Calculated properties

We ran PBEsol+DMFT on Li2Mn2TiSe6 (P-31m, no. 162) and found that its largest screened d-shell local moment in the paramagnetic phase is 3.814 Bohr magnetons and its instantaneous d-shell moment (maximum over sites) is 3.952 Bohr magnetons.
We ran GAM on a neutral O vacancy (site 2 of 3) in a sheet of CuGeO3 (supercell of 30 atoms) (remark: not the ground state; doubtful) and found that its vacuum work function is 6.34 eV.
When a neutral C interstitial in RhCo3 (P63/mmc) (24-atom cell) is calculated with BEEF-vdW, the DOS within ~0.4 eV of EF is 1.043 states/eV per atom, the spin polarization around the Fermi energy is -37.76 % and the maximum local spin moment is 1.757 Bohr magnetons.
We ran r²SCAN on a neutral Cs vacancy in ordered Cs0.5K0.5O (C2/c, no. 15) (supercell of 32 atoms) and found that its total spin magnetic moment of the cell is 1 Bohr magnetons.